Formula, Theory, Remark, "Energy to add 3 monolayers together from the unstrained bulk metal, per cell with one atom in each [eV]"
pseudomorphic Ni on Al(110), DFT-PBEsol, "the same calculation in r2SCAN+rVV10 missed its lab check on wetting; two layers have merged into one denser, buckled layer; a layer relaxed to another structure in this method; includes a change of the substrate itself; a form with a torn or sheared substrate is lower", -0.35